Simulation summary

1. BN, B recoil, hexagonal BN structure, atom with 3 N neighbours, 192 atoms at 0 K, lattice from r2SCAN+rVV10, recoil direction [1 -0.49 -0.51 -0.02] (31° from a bond), passing 0.1 Å from the B atom 2.5 Å along the path, one run with a 67.5 eV recoil: r2SCAN molecular dynamics excess potential energy over the defect-free crystal at t = 22.55 fs 47.54 eV, excess potential energy over the defect-free crystal at t = 33.96 fs 44.21 eV, excess potential energy over the defect-free crystal at t = 50.72 fs 40.42 eV, excess potential energy over the defect-free crystal at t = 76.82 fs 34.57 eV, excess potential energy over the defect-free crystal at t = 115.81 fs 31.10 eV, excess potential energy over the defect-free crystal at t = 171.32 fs 27.24 eV
2. ordered In0.5Ga0.5As, In recoil, CuAu-ordered zinc-blende lattice, recoiling atom coordinated by 4 As, 144-atom supercell at 0 K, launched roughly 3° away from [100] (56° from the nearest bonded neighbour), 1.9 Å impact parameter on the As atom 4.5 Å ahead, one trajectory, recoil energy 18.8 eV: PBEsol on r2SCAN geometries (remark: not checked against measurements) trajectory's peak potential energy above that of the defect-free crystal 12.49 eV
3. HfO2, Hf recoil, monoclinic P2_1/c baddeleyite structure with a < b < c and β = 99°, CN = 7 (O), 192-atom cell, 0 K, knock-on about 3° from the direction straight away from one bonded neighbour, 16° off aiming at a bonded neighbour, 68° to [001], line of flight 0.6 Å from the O atom 2.1 Å in front, one MD trajectory after a 61.6 eV recoil: RPBE on r2SCAN geometries (remark: not checked against measurements) trajectory's peak potential energy above that of the defect-free crystal 42.29 eV
4. AlSb (F-43m), Al recoil, E_recoil = 9.95 eV, single run, T = 0 K, N = 144 atoms, CN = 4 (Sb), PKA direction [-1 1 0.2], 43° off the PKA→Sb bond vector, impact parameter b = 0.6 Å to Al 4.3 Å ahead: HSE06 on r2SCAN geometries (remark: not checked against measurements) trajectory's peak potential energy above that of the defect-free crystal 8.70 eV
5. AlAs (F-43m), Al recoil, single 24.8 eV recoil event, 4 As nearest neighbours, 144-atom supercell at 0 K, initial velocity ~3° from [111] and 3° from the vector to one of those neighbours, aimed to miss the As atom 2.5 Å ahead by 0.1 Å: PBEsol on r2SCAN geometries (remark: not checked against measurements) trajectory's peak potential energy above that of the defect-free crystal 17.57 eV